Computed values

According to r2SCAN+rVV10, orthorhombic CrSBr(001) with a cubic RuAl(110) overlayer has a shortest distance across of 2.66 Å and an interface dipole of -0.69 eV. At the a dielectric-dependent hybrid with spin–orbit coupling level, a LaLuO3/LaScO3 heterostructure on LaInO3(001) (remark: this method failed a lab check: barrier for electrons) shows an electron barrier from the first layer into the second of -0.837 eV. According to r2SCAN with HSE06 band edges, a crystalline Nb3Mg gate electrode on a-HfO2, with 7 O/nm² at the interface (remark: a learned potential made the glass; doubtful) has a hole barrier of 4.406 eV. At the r2SCAN meta-GGA level, 4H-SiC(0001) covered by ZrRu2 shows an interface energy of 0.58 J/m².